Simulation summary

orthorhombic TiTe5 in No. 63 by DFT-LDA → formation energy from the elements -0.36 eV atom⁻¹
rhombohedral ZrB in No. 166 by r2SCAN+rVV10 → bulk elastic modulus 160 GPa
triclinic Ta7Nb8IrC16 in No. 2, (01-3) surface plane by r2SCAN meta-GGA → surface energy γ 1.55 J m-2
cubic Cr3RhN in No. 221, non-spin-polarized by r2SCAN meta-GGA → formation energy from the elements -0.08 eV atom⁻¹